First-principles data

amorphous InGaZnO4 of low density (4.75 g/cm³), O atom (bonded to 2 In and 1 Ga; 3.45 Å from the defect) at an O vacancy (charge 0; the missing O was bonded to 3 In and 1 Ga; nearest metals In at 2.0 Å, Ga at 2.0 Å, In at 2.2 Å, In at 2.5 Å and Zn at 3.5 Å) | r2SCAN meta-GGA (remark: such values missed their lab check; a learned potential made the glass) | ¹⁷O NMR quadrupolar coupling parameter C_Q: 4.20 MHz | EFG asymmetry parameter η: 0.25